solid Ti2(iPr-amd)2Cl6, P21/c molecular crystal with 2 formula units in the primitive unit cell by r²SCAN-D4//rev-vdW-DF2 (remark: the same calculation in rev-vdW-DF2 missed its lab check on differences between like compounds; melting and decomposition are ignored; this method overstates metal-organics' vapor pressures, on average over tenfold) => log10 of the 25 °C saturation vapor pressure in Pa -0.5, log10 of the 75 °C saturation vapor pressure in Pa 2.1, log10 of the 125 °C saturation vapor pressure in Pa 4.1, log10 of the 175 °C saturation vapor pressure in Pa 5.6, temperature at which the vapour pressure of the solid reaches 1 Torr 348 K
solid Fe(C9H14P)(C5H5) (C9H14P has SMILES CC(C)(C)[PH+]=C1C=CC=C1), crystal of discrete molecules, P212121, 4 f.u. per primitive cell by rev-vdW-DF2 (remark: this method missed its lab check on differences between like compounds; melting and decomposition are ignored; this method overstates metal-organics' vapor pressures, on average over tenfold; this functional's sublimation energies depend on the pseudopotentials) => log10 of the 25 °C saturation vapor pressure in Pa -1.2, log10 of the 50 °C saturation vapor pressure in Pa 0.2, log10 of the 100 °C saturation vapor pressure in Pa 2.4, log10 of the 150 °C saturation vapor pressure in Pa 4.1, temperature at which the vapour pressure of the solid reaches 1 Torr 366 K
solid Sc(C5HMe4)3 (C5HMe4 has SMILES Cc1c(C)c(C)[cH-]c1C), molecular solid in R-3, primitive cell of 2 formula units, assumed to pack like the corresponding lutetium compound by PBE0-D4//rev-vdW-DF2 (remark: the same calculation in rev-vdW-DF2 missed its lab check on differences between like compounds; melting and decomposition are ignored; this method overstates metal-organics' vapor pressures, on average over tenfold) => log10 of the 25 °C saturation vapor pressure in Pa -2.8, log10 of the 175 °C saturation vapor pressure in Pa 3.9, log10 of the 225 °C saturation vapor pressure in Pa 5.3, log10 of the 275 °C saturation vapor pressure in Pa 6.3, temperature at which the vapour pressure of the solid reaches 1 Torr 394 K
solid Mo(C5H5)(allyl)(CO)2, molecular crystal (hypothetical), prototype: Cr analogue, space group: P21/c, f.u. per primitive cell: 8, disorder: approximated by an ordered model by PBE0-D4//rev-vdW-DF2 (remark: the same calculation in rev-vdW-DF2 missed its lab check on differences between like compounds; melting and decomposition are ignored; this method overstates metal-organics' vapor pressures, on average over tenfold) => log10 of the 25 °C saturation vapor pressure in Pa 1.4, log10 of the 75 °C saturation vapor pressure in Pa 3.4, log10 of the 125 °C saturation vapor pressure in Pa 4.9, temperature at which the vapour pressure of the solid reaches 1 Torr 314 K